crystal  space group  system  method  workfunction [eV]
hexagonal In1 La2  P-6m2  (11-24) surface  r2SCAN  3.03
Ir7Sn4B3  P63/m  (12-30) surface  r2SCAN  4.87
orthorhombic Al1 Sc1 Y1  Cmcm  (041) surface  r2SCAN  3.36
orthorhombic Cu1 Ga5 Rh6  Cmmm  (010) surface  r2SCAN  4.82
trigonal Al2 Mo1 Ti3  P-3m1  (10-13) surface  r2SCAN  4.28
HoOs2  P63/mmc  (10-11) surface  r2SCAN  3.36
hexagonal Co3 Ga1 Sn2  P6/mmm  (30-31) surface  r2SCAN  4.50
orthorhombic Ba2 Bi3 In1  Pnma  (100) surface  r2SCAN  3.32
hexagonal Ir1 Sn1 Zr1  P-62m  (30-32) surface  r2SCAN  4.19
Nb6ReAu  Pm-3  (321) surface  r2SCAN  3.86
rhombohedral Ca1 Cu3 Se3  R-3  (10-11) surface  r2SCAN  5.23
cubic B1 Na1 Pd3  Pm-3m  (110) surface  r2SCAN  3.82
orthorhombic Al1 Ba2 Ge2  Ibam  (110) surface  r2SCAN  2.22
HfTi2  P6/mmm  (11-20) surface  r2SCAN  4.21
orthorhombic C2 Mo1 U1  Pnma  (111) surface  r2SCAN  3.52
1T-titanium diselenide  -  (0001) surface  r²SCAN+rVV10  5.54
tetragonal Ba1 In4  I4/mmm  (110) surface  r2SCAN  3.56
DyTl  Pm-3m  (321) surface  r2SCAN  3.51
cubic Cu1 Pt7  Fm-3m  (110) surface  r2SCAN  5.26
tetragonal Au1 Pd1  I4_1/amd  (112) surface  r2SCAN  5.30
hexagonal B3 Ru2  P6_3/mmc  (11-28) surface  r2SCAN  4.54
rhombohedral Cu4 Na1 Sb2  R-3m  (0001) surface  r2SCAN  2.01
monoclinic Cu5 Pd2  C2/c  (51-1) surface  r2SCAN  4.75
tetragonal Co2 La2 Mg1  P4/mbm  (210) surface  r2SCAN  2.99
orthorhombic C1 Os2 Si1 Th1  Cmcm  (110) surface  r2SCAN  2.95
LaPdIn2  Cmcm  (021) surface  LDA  3.66
hexagonal molybdenum digermanide (MoGe2)  P6_222  (11-21) surface  r2SCAN  4.43
orthorhombic Cu1 Hf2 Si4  Cmcm  (041) surface  r2SCAN  4.88
orthorhombic H1 Nb2  C222  (110) surface  r²SCAN+rVV10  4.24
monoclinic Ni2 Pt1 Si4  C2/m  (31-2) surface, treated as non-magnetic  r2SCAN  4.78
HfNi6Si4  R-3m  (10-11) surface  r2SCAN  4.91
trigonal Ni1 Se4 V2  P-3m1  (0001) surface  r²SCAN+rVV10  5.71